Calculated properties

Compound, Symmetry, Case, Method, Result
NiAs-type SnCu, P63/mmc, -4.5% uniaxial strain along [0001], r2SCAN+SOC, mean density of states in a window of roughly ±0.2 eV centred on EF 0.302 states/eV per atom; average Fermi velocity 12.03 10⁵ m/s; applied uniaxial stress (σ > 0 for tension) -8.098 GPa
TiMoCo2, Cmmm, -, GGA-PBE, mean density of states in a window of roughly ±0.2 eV centred on EF 1.045 states/eV per atom; average Fermi velocity 3.387 10⁵ m/s